First-principles data

| crystal | space group | case | theory | density ρ [g cm⁻³] |
|---|---|---|---|---|
| Cs<sub>4</sub>Sm<sub>4</sub>Si<sub>4</sub>OS<sub>15</sub> | P1, #1 | spin polarization neglected | r2SCAN+rVV10 | 3.92 |